{"formula": "amorphous Sb21S79", "xc": "r2SCAN+rVV10", "remark": "a learned potential made the glass", "volumetric mass density [g cm⁻³]": 3.12}